Simulation summary

compound	symmetry	case	functional	remark	result
SnSi2	P2/m, no. 10	silicon-site arsenic (site 2 of 4), 1 of 16 replaced	HSE06	doubtful: it includes the strain energy of another functional's geometry	ΔE_sub 0.26 eV
CdPb3Se3Te	R3m, no. 160	neutral tellurium-on-selenium antisite (site 1 of 3), calculated in a cell of 32 atoms	r²SCAN	-	avg. 1NN radial relaxation around the defect (+ outward, − inward) 0.089 Å; displacement d_max of the most displaced host atom 0.103 Å
Y3Ca2S6	C2/m, no. 12	neutral xenon interstitial defect, calculated in a cell of 33 atoms	PBEsol	-	density of electronic states g(E) within roughly 0.4 eV on either side of the Fermi level 0.218 states/eV per atom
AuInBaGe2	I4mm, no. 107	germanium-site bismuth, 1 of 10 replaced	r²SCAN	-	ΔE_sub -0.01 eV
Ag2PtRh2Pd	C2/m, no. 12	-	PBEsol	-	compression modulus 203 GPa
Nb3W4Mo4	-	(100) film, about 14 Å thick (on the ordered crystal's own axes), with Co for the outermost W	PBEsol	-	average nearest-neighbor distance ⟨dNN⟩ 2.564 Å; vertical height h between the lowest and highest atoms 12.10 Å; substituent–host nearest-neighbor distance in the film 2.342 Å
ordered In0.25Ga0.75P0.75As0.25	Pm, no. 6	-	PBEsol	-	volume per atom 22.0 Å³/atom
Na2RbSbO4(100) surface	I-42m, no. 121	8.9 Å thick	MS-PBEl	doubtful: it includes the strain energy of another functional's geometry	surface energy 0.45 J m-2